{"formula": "monoclinic CaFe3Si4O12", "sg": "P2_1", "xc": "r2SCAN+U", "ΔH_f [eV/atom]": -2.7}
{"formula": "monoclinic Li7W5O16", "sg": "Cm", "xc": "r2SCAN meta-GGA", "ΔH_f [eV/atom]": -2.3}
{"formula": "orthorhombic perovskite SrSnO3", "sg": "Pnma", "xc": "r2SCAN meta-GGA", "ΔH_f [eV/atom]": -2.5}
{"formula": "cotunnite HfO2", "sg": "Pnma", "xc": "r2SCAN meta-GGA", "ΔH_f [eV/atom]": -3.7, "experimental value": "HfO2 (monoclinic, P21/c): formation enthalpy -1144.7 kJ/mol (298 K)"}
{"formula": "monoclinic HgGa4As4S", "sg": "Cm", "xc": "r2SCAN meta-GGA", "ΔH_f [eV/atom]": -0.4}
{"formula": "Sr3Pt3Zn", "sg": "Cmcm", "xc": "r2SCAN+rVV10", "ΔH_f [eV/atom]": -0.8}
{"formula": "orthorhombic V2Cu", "sg": "Immm", "case": "non-spin-polarized", "xc": "r2SCAN meta-GGA", "ΔH_f [eV/atom]": 0.2}
{"formula": "orthorhombic Y2AuSn", "sg": "Amm2", "xc": "r2SCAN+rVV10", "ΔH_f [eV/atom]": -0.9}
{"formula": "tetragonal KBa2LaF8", "sg": "I4/mmm", "xc": "r2SCAN meta-GGA", "ΔH_f [eV/atom]": -4.1}
{"formula": "monoclinic Cu2HfTe3", "sg": "C2/m", "xc": "r2SCAN meta-GGA", "ΔH_f [eV/atom]": -0.6}
{"formula": "cubic TlPaO3", "sg": "Pm-3m", "xc": "r2SCAN meta-GGA", "ΔH_f [eV/atom]": -2.9}
{"formula": "Sm3CuSiS7", "sg": "P63", "xc": "r2SCAN+rVV10", "ΔH_f [eV/atom]": -1.8}
{"formula": "NaNbSe2", "sg": "P63/mmc", "xc": "r2SCAN+rVV10", "ΔH_f [eV/atom]": -1.2}
{"formula": "Sc4Bi3Se", "sg": "Cmmm", "xc": "GGA-PBEsol", "ΔH_f [eV/atom]": -0.9}
{"formula": "orthorhombic TbMnSi", "sg": "Pnma", "xc": "r2SCAN meta-GGA", "ΔH_f [eV/atom]": -0.7}
{"formula": "cubic Ni2ZnAl", "sg": "Fm-3m", "xc": "r2SCAN meta-GGA", "ΔH_f [eV/atom]": -0.5}
{"formula": "ZnO2", "sg": "Pa-3", "xc": "HSE06 hybrid DFT", "ΔH_f [eV/atom]": -0.8, "experimental value": "formation enthalpy -300 kJ/mol"}
{"formula": "AgIn3As2Se2", "sg": "P-4m2", "xc": "r2SCAN+rVV10", "ΔH_f [eV/atom]": -0.4}
{"formula": "Ca6GeO8", "sg": "Fm-3m", "xc": "r2SCAN meta-GGA", "ΔH_f [eV/atom]": -3.0}
{"formula": "monoclinic Ag2CdSiSe2S2", "sg": "C2", "xc": "r2SCAN meta-GGA", "ΔH_f [eV/atom]": -0.5}
{"formula": "orthorhombic Cu2GeTe2Se", "sg": "Cmc2_1", "xc": "r2SCAN meta-GGA", "ΔH_f [eV/atom]": -0.1}
{"formula": "BaPd3Sb2", "sg": "C2/m", "xc": "r2SCAN+rVV10", "ΔH_f [eV/atom]": -0.7}
{"formula": "orthorhombic Ba2In2O5", "sg": "Ima2", "xc": "r2SCAN meta-GGA", "ΔH_f [eV/atom]": -2.3}
{"formula": "orthorhombic Hf2AlGe3", "sg": "Amm2", "xc": "r2SCAN meta-GGA", "ΔH_f [eV/atom]": -0.5}